Calculated properties

Compound, Case, Method, Remark, Result
amorphous HfO2 with 6.7 OH per nm², "reaction C4H7O2* + H2O → nPrCOOH + OH* at a full inhibitor layer of butanoic acid (bound by nPrCOOH + OH* → C4H7O2* + H2O; 5.0 per nm²), 1.19 nm² cell", ωB97M-V//r²SCAN+rVV10, r2SCAN+rVV10 missed its lab check on layers' densities and losses; one patch of a glass that a learned potential made, reaction energy from the separated reactants to the separated products 1.32 eV
TiN(100) (clean surface), "reaction Ru(cymene)(chd) → Ru(chd)* + cymene* (Ru(cymene)(chd) = (1,3-cyclohexadiene)(p-cymene)ruthenium) at a full inhibitor layer of aniline (bound by aniline → C6H6N* + ½ H2; 4.5 per nm²), 1.78 nm² supercell, gas pressure 10 Pa", transition-state theory on optB88-vdW//r²SCAN+rVV10, "not checked against measurements; a surface atom is drawn up, over an unknown barrier; from a constrained structure, not a true saddle; its electronic state is in doubt; with estimated vibrations", "Ea(from adsorbed state, 250 °C) in the Arrhenius rate law 5.88 eV; log10 of the rate constant from the adsorbed state in s⁻¹ at 250 °C -44.0; log10 of the reaction probability per impingement at T = 250 °C -56.1"